Computed values

According to r²SCAN, the La-Co-Bi compound La3CoBi (space group I4/mcm) has a lattice parameter a of 7.575 Å and a lattice constant c of 10.56 Å.

According to vdW-DF3-opt2, a thin film exposing the (001) face of Mo (about 8 Å thick, with W for the outermost Mo) has a work function Φ of 4.5 eV.

According to r²SCAN, a neutral Ga-on-Y antisite in SrYZn2Ga2 (space group P-3m1) (24-atom cell) has a mean density of states in a window of roughly ±0.4 eV centred on E_F of 0.410 states/eV per atom.

At the r²SCAN level, the (010) facet of Sr2Bi2O2Te3 (space group C2/m) (4.2 Å film) shows an ionization potential of 5.0 eV.

At the r²SCAN level, Zr3NiCu2Al3 (space group P31m) shows a lattice parameter a of 6.522 Å and a lattice constant c of 3.972 Å.

According to rVV10, Li2H8AsPC2O6 (space group P2_1) has a formation energy per atom of -1.1 eV atom⁻¹.

According to MACE-MPA-0 (machine-learned potential), the (001) surface of Sc3Se2S (space group Immm) (17.1 Å film) has a γ_surf of 0.6 J/m^2.

According to mTASK, the (10-10) facet of Ti-Ir-Zn compound Ti3Ir2Zn3 (space group P-62m) (18.1 Å film) has a work function Φ of 3.5 eV.

At the HSE level, a neutral Nb-on-Ti antisite (site 1 of 2) in Ti3Ta2NbRu6 (space group I4/mmm) (24-atom cell, from the pure elements) (remark: doubtful: it includes the strain energy of another functional's geometry) shows a ΔE_f of 1.6 eV.

At the HSE level, MgAu2ZnAl (space group P3m1) shows a calculated VBM–CBM gap of 0.0 eV.

According to GGA-PBEsol, Be8S7O (space group Imm2) has a directional harmonic mean hole mass ⟨1/m_h*⟩⁻¹ of 0.725 m0, a highest phonon frequency at q = 0 for the cell used in the calculation of 695.4 1/cm, a median of the energy distribution of optical transitions of 7.340 eV and a ΔE_mix vs. P42/mnm BeO and P42/mnm BeS of 96.06 meV per atom.

According to r²SCAN, the Y-Ni-Cu compound YNi2Cu (space group R-3m) has a formation energy per atom of -0.3 eV atom⁻¹.

At the GGA-PBEsol level, the Ir-Ni-Pt compound Ir16NiPt (space group C2/m) shows a mean density of states in a window of roughly ±0.4 eV centred on E_F of 1.028 states/eV per atom, a polycrystalline shear modulus in the Voigt-Reuss-Hill approximation of 214.9 GPa, a Hill-averaged Young's modulus of 540.4 GPa, a highest phonon frequency at q = 0 for the cell used in the calculation of 207.4 1/cm, a ΔE_mix vs. I4/mmm Ir8Pt and I4/mmm Ir8Ni of 0.474 meV per atom and a Poisson's ratio (Voigt–Reuss–Hill average) of 0.257.

At the GGA-PBEsol level, an As-for-Se substitution in NpSbSe (space group P4/nmm) (1 in 8) shows a mean density of states in a window of roughly ±0.4 eV centred on E_F of 2.000 states/eV per atom, a spin polarization P close to the Fermi level of 88.92 %, a net magnetic moment of the simulation cell (spin only) of 29.69 Bohr magnetons and a maximum site-projected spin moment of 3.502 Bohr magnetons.

According to HSE, a thin film exposing the (100) face of Ti-Co-Al compound TiCo2Al2 (about 11 Å thick) has a mean density of states in a window of roughly ±0.2 eV centred on E_F of 0.281 states/eV per atom, a spin polarization P close to the Fermi level of 40.15 % and a maximum site-projected spin moment of 1.773 Bohr magnetons.

According to BLYP, a Cd-for-Nb substitution in niobium telluride NbTe4 (space group C2/c) (1 in 6) (remark: doubtful: it includes the strain energy of another functional's geometry) has a substitution energy E_sub of 2.0 eV.

According to HSE, a Zr-for-Hf substitution in a sheet of hafnium sulfide HfS2 (1 in 16) has a conduction band minimum below the vacuum level of 5.1 eV.

According to r2SCAN-L, an Y-for-In substitution in Bi2Te3-type In2Te3 (1 in 14) (remark: doubtful: the cells may differ in a second way, such as a distortion that only some of them made, so their differences needn't come from the stated change) has a mean density of states in a window of roughly ±0.4 eV centred on E_F of 0.185 states/eV per atom.

According to r2SCAN+SOC, the lithium niobium fluoride Li2NbF6 (space group P-31m) has a mean density of states in a window of roughly ±0.2 eV centred on E_F of 1.330 states/eV per atom.

At the optB88-vdW level, a Sc-for-Cu substitution in L10 AuCu (1 in 16) shows a mean density of states in a window of roughly ±0.4 eV centred on E_F of 0.311 states/eV per atom.

At the HSE level, the neutral Sc vacancy in scandium oxide Sc3O (space group P6_3/mcm) (24-atom cell, Sc-rich) (remark: doubtful: it includes the strain energy of another functional's geometry) shows a ΔE_f of 2.2 eV.

At the vdW-DF-C09 level, As substituting for C in CN (space group Pnnm) (1 in 16) shows a net magnetic moment of the simulation cell (spin only) of 1 Bohr magnetons and a maximum site-projected spin moment of 0.275 Bohr magnetons.

According to DFT-LDA, a neutral In-on-Sc antisite in YSc2InN4 (space group Cmmm) (32-atom cell, from the pure elements) (remark: doubtful: it includes the strain energy of another functional's geometry) has a ΔE_f of 4.4 eV.

At the HSE06+D3(BJ) level, the neutral Sn vacancy (site 2 of 2) in zirconium titanium tin selenide Zr2TiSn2Se10 (space group P3m1) (45-atom cell, from the pure elements) (remark: doubtful: it includes the strain energy of another functional's geometry) shows a ΔE_f of 3.1 eV.